compound & space group & theory & result \\
\hline
Pt-Ni-Al compound Pt$_{2}$NiAl & I4/mmm & DFT-r2SCAN & density 14.50 g/cm³; cohesive energy 5.59 eV/atom; states at Fermi level 0.642 per eV per atom \\
cadmium zinc chloride (Cd$_{2}$ZnCl$_{6}$) & P$\bar{3}$1m & r2SCAN+D4, averaged at 300 K & mean hole mass 2.81 mₑ \\
threefold vacancy beside Si in polar HfO2 at Δμ(O) = −2 eV & - & VASP (PBEsol, Makov-Payne) & optical depth of the first electron 2.65 eV; correlation energy U -0.492 eV; binding energy 1.06 eV \\
radium barium zirconium oxide (Ra$_{2}$BaZrO$_{5}$) & Ima2 & DFT-r2SCAN & calculated least direct gap 2.96 eV \\
CsSnCl3 & R3c & r2SCAN+rVV10 & magnetic moment 0.0 μB per atom \\
La-Ni-Be compound LaNi$_{2}$Be$_{2}$ & I4/mmm & DFT-r2SCAN & formation energy -0.2 eV per atom \\
Mg2CdF6 & P-31m & DFT-HSE06 & calculated least direct gap 7.68 eV \\
SrMgP$_{2}$O$_{7}$ & P2$_{1}$ & PBEsol ΔSCF & Stokes shift of Ce³⁺ 0.27 eV \\